Calculated properties

We ran RPBE on the (100) face of B31 NiSi (t_film = 5.1 Å) and found that its work function Φ is 4.66 eV. When NiSi (Pnma) is measured, the work function is 4.7 eV. We ran PBE+D3(BJ) on a 2D form of MoSTe in R3m (5L) and found that its cleavage energy is 0.87 J/m2. When a neutral K vacancy in K2PtCl4 in P4/mmm (28-atom cell) is calculated with DFT-r2SCAN, the average outward breathing displacement of the defect's nearest neighbours is 0.059 angstrom and the maximum host-atom displacement is 0.152 angstrom. We ran DFT-PBEsol on TiTaCo8Cu2 in R3m and found that its electronic DOS in a window of about ±0.4 eV centered on the Fermi energy is 1.250 states/eV per atom, its near-E_F spin polarization is -47.73 % and its largest local spin magnetic moment μ_spin is 0.973 μB. When SnGeSi2O8 in C2 is calculated with DFT-PBE, the CBM effective mass is 0.63 m_0. We ran DFT (LDA) on a 2D form of CuZnAsBr in R3m (2L) (remark: doubtful) and found that its work function Φ is 5.26 eV. We ran DFT (LDA) on AgP2VSe6 in C2 and found that its largest local spin magnetic moment μ_spin is 2.304 μB. We ran PBE+D3(BJ) on Ta substituting for W (next to 3 S and 3 Se) in W2S3Se in P3m1 (1 in 8) and found that its lattice parameter along the a axis is 3.208 angstrom, its c-axis lattice parameter is 12.18 angstrom, its ⟨d_NN⟩ (dopant site, 6-fold coordination) is 2.492 angstrom and its relative change in mean atomic volume is 0.572 %. When the (11-20) face of In2GaN3 in P3m1 (t_film = 5.1 Å) is calculated with PBE+D3(BJ), the ionization potential (IP) is 5.09 eV. When Y2Sc3N5 in I4/mmm is calculated with DFT-PBEsol, the volume per atom is 12.5 A^3/atom. When a substitutional Cu impurity at the Mg site (Cu_Mg) in antifluorite Mg2Pb (1 out of 16) is calculated with DFT-PBE (remark: doubtful), the ΔE_sub is 0.86 eV. We ran DFT-PBE on a neutral Co-on-As antisite in CoAs in Pnma (32-atom cell, As-rich) and found that its defect formation enthalpy ΔH_f is 2.31 eV.